Task: estimate the PBEsol at r2SCAN's lattice result for a complex of a Fe substitutional on Ga and a B substitutional on Ga in hexagonal gallium nitride (C1 geometry, q = 0).
Answer: average distance between the defect B atom and 4 neighboring N atoms 1.658 Å